First-principles data

Calculations on orthorhombic TaGaSi [Fdd2, No. 43] with r²SCAN yield a mean atomic volume of 15.3 A^3/atom.